DFT results

[r²SCAN] orthorhombic KAgY2F8 in Pmmm, No. 47: calculated Eg = 3.92 eV
[r²SCAN] orthorhombic Ba3CuGa4 in Pmmn, No. 59: calculated Eg = 0.00 eV
[r²SCAN] tetragonal IrCuZn2 in I4/mmm, No. 139: calculated Eg = 0.00 eV
[r2SCAN+U] monoclinic Ni3OF5 in Pm, No. 6: calculated Eg = 0.94 eV
[HSE] Rb4MgH6 in P4/mnc: calculated Eg = 3.11 eV
[HSE] monoclinic Y5AsSe5 in C2/m, No. 12: calculated Eg = 0.00 eV
[HSE] tetragonal Ca4ZnCoSi4O14 in P-4, No. 81: calculated Eg = 4.42 eV
[HSE] Na2Ca3Al2F14 in I213: calculated Eg = 9.60 eV
[r²SCAN] rhombohedral Bi2MgHfO6 in R3, No. 146: calculated Eg = 3.54 eV
[HSE] monoclinic Ba2LaAg5Se6 in C2/m, No. 12: calculated Eg = 1.96 eV
[HSE] orthorhombic K2SrF4 in Pbam, No. 55: calculated Eg = 8.09 eV
[HSE] orthorhombic CsRhUSe3 in Cmcm, No. 63: calculated Eg = 0.00 eV